Computed values

r²SCAN predicts that Bi₁₂O₁₆(AsO₄) [I23] has an average volume per atom of 16 Å^3/atom.
r²SCAN predicts that IrPtZn₂ [P4/mmm] has an average volume per atom of 14 Å^3/atom.
r²SCAN predicts that SrAuIn [P-6m2] has an average volume per atom of 28 Å^3/atom.
r²SCAN+rVV10 gives C₉H₂₀Cl₂N₂O₅Pt [P1̄] an average volume per atom of 9 Å^3/atom.